Computed values

crystal  space group  functional  result
orthorhombic Mo4W3V  Pmmm  r²SCAN  resistivity–mean free path product along the worst axis 8.68 ×10⁻¹⁶ Ω m²
orthorhombic GaPd3Ba2  Cmcm  r²SCAN  resistivity–mean free path product along the worst axis 117 ×10⁻¹⁶ Ω m²
monoclinic Pt8Ni2Ge  C2/m  r²SCAN  resistivity–mean free path product along the worst axis 17.6 ×10⁻¹⁶ Ω m²; current spin polarization 23 %
orthorhombic Rh2MgB2  Fddd  r²SCAN  resistivity–mean free path product along the worst axis 208 ×10⁻¹⁶ Ω m²